Formula & Case & Method & Remark & Kinetic energy of the departing fragment along the surface normal at t = 101.75 fs [eV] & Kinetic energy of the departing fragment along the surface normal at t = 127.65 fs [eV] & Kinetic energy of the departing fragment along the surface normal at t = 153.57 fs [eV] & Kinetic energy of the departing fragment along the surface normal at t = 183.97 fs [eV] & Kinetic energy of the departing fragment along the surface normal at t = 218.18 fs [eV] & Kinetic energy of the departing fragment along the surface normal at t = 256.99 fs [eV] \\
\hline
m-HfO₂(-111) (bare, then O exchanged for 2 F, 0.8/nm²) & recoil ejection of HfF from the surface, E_kick = 22.75 eV away from the surface along its normal, on HfF as a whole incl. bridging ligands, single run, 6 Hf-O and 2 F-Hf anchoring bonds, Hf 1.59 Å below the topmost atom, 1.31 nm² cell, 0 K, fragment tracked as kicked atoms with attached ligands, dissociated ones removed & r2SCAN molecular dynamics & may be off, as the trajectory didn't conserve energy well & 4.76 & 3.44 & 3.54 & 2.58 & 1.74 & 1.73 \\